Task: estimate the PET-MAD-S 1.6 (machine-learned potential) result for ScWO4 (scandium tungsten oxide) (I41/a) (remark: without LO-TO splitting).
Answer: highest zone-center phonon frequency 825 cm-1

Q: What does MACE-MPA-0 (machine-learned potential) give for Ti6CrAl5 intermetallic (P2/m) (remark: without LO-TO splitting)?
A: The highest zone-center phonon frequency is 330 cm-1.

Task: estimate the PBEsol result for FeCo2InN (iron cobalt indium nitride) (P4/mmm) (remark: without LO-TO splitting).
Answer: highest zone-center phonon frequency 516 cm-1

Task: estimate the PET-OMAD-S (machine-learned potential) result for Ca2Ag5Al2 intermetallic (P4/mmm) (remark: without LO-TO splitting).
Answer: highest zone-center phonon frequency 327 cm-1